DFT results

Formula; Space group; Case; Theory; Remark; Result
sapphire (alumina); -; defect pair of Cl substituting for O and La substituting for Al (Cl_O–La_Al), charge 0, spin 1/2, about C1 symmetry, nucleus: Cl with 3 Al at 2.13 to 2.25 Å and 1 La at 2.61 Å, part of the defect, 2.61 Å from the atom with the most spin; PBEsol on HSE06 geometries; "this charge is never the stable one; the sign means little, as η is near 1"; quadrupole coupling eQVzz/h of ³⁵Cl 15.6 MHz
monoclinic ZrO2; P21/c; Cl on O's site next to Mg on Zr's site, charge -2, spin 1/2, on the O site with 3 Zr at a mean 2.09 Å, about C1 symmetry, nucleus: Cl with 1 Mg at 2.35 Å and 2 Zr at 2.48 to 2.53 Å, part of the defect, 2.48 Å from the atom with the most spin; PBEsol on HSE06 geometries; -; "quadrupole coupling eQVzz/h of ³⁵Cl 9.82 MHz; net spin on the atom (in its Voronoi cell) 0.010 electrons"
4H-silicon carbide; P6₃mc, No. 186; defect pair of Cl substituting for C and N at an interstitial site (Cl_C–Nᵢ), 4H polytype, charge -1, spin 1/2, on the hexagonal site of C, about Cs symmetry, nucleus: Cl with 3 Si at 1.94 to 2.41 Å and 1 N at 2.16 Å, part of the defect, 1.94 Å from the atom with the most spin; r²SCAN on HSE06 geometries; -; "quadrupole coupling eQVzz/h of ³⁵Cl -12.8 MHz; net spin on the atom (in its Voronoi cell) 0.012 electrons"